First-principles data

Calculations on CdH3SI3 in No. 6 with r2SCAN+rVV10 yield a nearest neighbours (H–S) of 1.37 Å, a nearest neighbours (H–I) of 2.39 Å and a nearest neighbours (Cd–I) of 2.72 Å. Calculations on AuPuI6 in No. 2 with r2SCAN+rVV10 yield a hole density of states mass of 5.8 m_e, an effective density of valence states at 300 K of 3.5e+20 per cm³ and a distance to the next valence band of its spin of 0.00 eV. Calculations on BaRu2Sb2 in No. 139 with r2SCAN+rVV10 yield an electrons per atom (filled shells, Sb 5p) of 3.5 and a band centre from the Fermi level (filled shells, Sb 5p) of -3.74 eV. Calculations on Sr3Nb2O8 in No. 166 with r2SCAN meta-GGA yield a mean electron mass of 0.46 m_e.